DFT results

| formula | space group | case | method | remark | result |
|---|---|---|---|---|---|
| ZrPS | C2/m | - | HSE06 | - | N(E) within ~0.4 eV of EF 0.119 states/eV per atom |
| beta1-Cu3Al | Fm-3m | Ru-on-Al substitution (RuAl), 1 in 8 | MS-B86bl | - | N(E) within ~0.4 eV of EF 0.344 states/eV per atom |
| TiNb2 | I4/mmm | neutral vacant Ti site (VTi), 27-atom cell | r²SCAN+SOC | - | N(E) within ~0.4 eV of EF 1.405 states/eV per atom |
| Hf2ZrCr2N5 | R-3m | neutral vacant Cr site (VCr), 40-atom cell | BEEF-vdW | doubtful | N(E) within ~0.4 eV of EF 0.287 states/eV per atom; electron spin polarization in an energy window around EF -1.18 %; net spin magnetic moment per cell 12.94 μB; maximum spin magnetic moment on a single atom 2.400 μB |
| Hf2Zr3C2N3 | R3m | P substituting for C (next to 3 Hf and 3 Zr), 1 in 8 | vdW-DF-cx | - | N(E) within ~0.4 eV of EF 0.249 states/eV per atom |
| Ta2WVS8 | Pmm2 | - | PBEsol | - | N(E) within ~0.4 eV of EF 0.445 states/eV per atom; electron spin polarization in an energy window around EF -8.65 %; maximum spin magnetic moment on a single atom 1.319 μB |
| alpha′-Ag3In | Pm-3m | Ni-on-Ag substitution (NiAg), 8.33% Ni | r²SCAN+SOC | - | N(E) within ~0.4 eV of EF 0.334 states/eV per atom |
| Sr3SbO6 | R-3 | K substituting for Sr (site 1 of 2), 1 in 12 | r²SCAN+SOC | doubtful: the average over energy may be far from the value at the Fermi level itself, and can even change the other way | N(E) within ~0.4 eV of EF 0.855 states/eV per atom |
| Sr4AgPtPd6Al8 | I-42m | - | PBEsol | - | N(E) within ~0.4 eV of EF 0.512 states/eV per atom; E_mix (ref. Sr2PtPd3Al4 and Sr2AgPd3Al4, both P-4m2) -0.315 meV per atom |
| MnSbTe | - | neutral vacant Sb site (VSb) in a sheet, 36-atom cell | HSE06 | - | N(E) within ~0.4 eV of EF 0.345 states/eV per atom; electron spin polarization in an energy window around EF 31.30 %; net spin magnetic moment per cell 37.83 μB; maximum spin magnetic moment on a single atom 3.925 μB |
| Au2Ag3 | I4/mmm | Zn substituting for Ag (next to 4 Ag and 8 Au), 1 in 15 | vdW-DF-cx | - | N(E) within ~0.4 eV of EF 0.246 states/eV per atom |
| L12 Pt3Al | - | Be-on-Al substitution (BeAl), 1 in 8 | AM05 | - | N(E) within ~0.4 eV of EF 0.630 states/eV per atom |
| CaY2HfP4 | P2/m | Sc-on-Hf substitution (ScHf), 1 in 4 | r2SCAN | - | N(E) within ~0.4 eV of EF 0.184 states/eV per atom |
| Hf3TaS4Se4 | Cm | neutral Se-on-S antisite (site 2 of 4), 24-atom cell | SCAN+rVV10 | - | N(E) within ~0.4 eV of EF 0.262 states/eV per atom |
| V3Al | Pm-3n | Sn substituting for Al, 1 in 8 | rMS-RPBEl | - | N(E) within ~0.4 eV of EF 1.399 states/eV per atom |
| Hf2PdNi3Al2 | P-4m2 | neutral Al-on-Hf antisite, 32-atom cell | SG4 | - | N(E) within ~0.4 eV of EF 0.599 states/eV per atom |
| Sc6RuBi2 | P-62m | neutral Ru-on-Bi antisite, 27-atom cell | BEEF-vdW | - | N(E) within ~0.4 eV of EF 1.035 states/eV per atom |
| MgPd7Te2 | I4/mmm | neutral Pd interstitial, 30-atom cell | PBEsol | - | N(E) within ~0.4 eV of EF 0.461 states/eV per atom |
| BaSb2P | C2/m | neutral Sb-on-P antisite defect (SbP), 32-atom cell | PBEsol | - | N(E) within ~0.4 eV of EF 0.168 states/eV per atom |
| Sc3InS | R-3m | - | PBEsol | - | N(E) within ~0.4 eV of EF 0.592 states/eV per atom |
| Hf5TiC2N4 | P-3m1 | - | HISS | - | N(E) within ~0.4 eV of EF 0.199 states/eV per atom |
| HfZr2TiN4 | P3m1 | Ta-on-Zr substitution (TaZr) (site 2 of 2), 1 in 8 | r²SCAN+SOC | - | N(E) within ~0.4 eV of EF 0.296 states/eV per atom |
| γ-TiAl | P4/mmm | Sb substituting for Ti, 1 in 16 | HSE12+SOC | - | N(E) within ~0.4 eV of EF 0.460 states/eV per atom |
| Zr5AlSb3 | P6_3/mcm | Sn-on-Al substitution (SnAl), 1 in 4 | HISS | - | N(E) within ~0.4 eV of EF 0.347 states/eV per atom |
| Hf3Ta2NbN6 | P3m1 | neutral vacant Nb site (VNb), 48-atom cell | r2SCAN | - | N(E) within ~0.4 eV of EF 0.253 states/eV per atom |
| Sc2Mn2CSi2 | I4/mmm | Ti-on-Sc substitution (TiSc), 1 in 10 | r²SCAN+rVV10 | - | N(E) within ~0.4 eV of EF 0.655 states/eV per atom; electron spin polarization in an energy window around EF 0.70 %; net spin magnetic moment per cell 10.58 μB; maximum spin magnetic moment on a single atom 1.491 μB |
| LaYAl2 | P4/mmm | - | EV93 | - | N(E) within ~0.4 eV of EF 0.500 states/eV per atom |
| W2Nb2VCr3C6 | Pm | - | r2SCAN | - | N(E) within ~0.4 eV of EF 0.632 states/eV per atom |
| PtPd4Bi | C2/m | - | r2SCAN | - | N(E) within ~0.4 eV of EF 0.719 states/eV per atom |
| LaScAl2 | Fm-3m | - | rev-vdW-DF2 | - | N(E) within ~0.4 eV of EF 0.507 states/eV per atom |
| YbAl2 | Fd-3m | neutral Al vacancy, 24-atom cell | HSE06 | - | N(E) within ~0.4 eV of EF 0.436 states/eV per atom |
| HfTi3N | Pmn2_1 | neutral vacant N site (VN), 30-atom cell | r2SCAN | - | N(E) within ~0.4 eV of EF 0.794 states/eV per atom |